{"formula": "Cr2Se2IBr", "sg": "Pmm2", "xc": "r2SCAN+rVV10", "electron effective mass along [010] [m_0]": 0.23, "electron effective mass along a [m_0]": 6.2, "effective mass of electrons along the crystallographic c axis [m_0]": 14}
{"formula": "La21Mn8Sn7C12", "sg": "Fm-3m", "xc": "DFT (r2SCAN)", "density of states at the Fermi level with spin-orbit coupling [per eV per atom]": 0.70}
{"formula": "NaCaCeBr₆", "sg": "P3̄1c, No. 163", "xc": "r2SCAN+U", "volume [Å^3/atom]": 34}
{"formula": "CaThBr₆", "sg": "C2/m, No. 12", "xc": "r2SCAN+rVV10", "shortest Th–Br bond length [angstrom]": 2.82, "shortest Ca–Br bond length [angstrom]": 2.88}